First-principles data

Calculations on cubic Ba₂LuPO₆ (Fm3̄m, cubic) with DFT (LDA) (remark: doubtful) yield a hole effective mass m_h* harmonically averaged over directions of 1.821 m0.

Calculations on tetragonal YSi₂NbO₈ (I4̄, tetragonal) with DFT-PBEsol yield a hole effective mass m_h* harmonically averaged over directions of 1.499 m0, a G_VRH of 97.80 GPa, an E_Hill of 256.1 GPa, a single-crystal elastic constant C11 of 407.8 GPa and a single-crystal elastic constant C12 of 184.9 GPa.

With DFT-r2SCAN, we obtain for monoclinic GaAl₂As₂P (Cm, monoclinic) a hole effective mass m_h* harmonically averaged over directions of 0.254 m0.

Calculations on ZrIrP (F-43m) with DFT-r2SCAN yield a hole effective mass m_h* harmonically averaged over directions of 0.285 m0, a G_VRH of 63.55 GPa, an E_Hill of 170.7 GPa, a single-crystal elastic constant C11 of 253.7 GPa and a single-crystal elastic constant C12 of 144.5 GPa.